r²SCAN run on Ni5PdP2 (Immm, orthorhombic) finished: elastic constant C11 = 231 GPa, elastic constant C12 = 133 GPa, elastic constant C13 = 169 GPa, elastic constant C22 = 361 GPa, elastic constant C23 = 173 GPa, elastic constant C33 = 231 GPa
r2SCAN+U run on Mn2Ge3O8 (C2/m, monoclinic) finished: elastic constant C44 = 92.4 GPa, elastic constant C55 = 57.4 GPa, elastic constant C66 = 28.4 GPa, elastic constant C15 = 16.2 GPa, elastic constant C25 = -10.9 GPa, elastic constant C35 = -64.7 GPa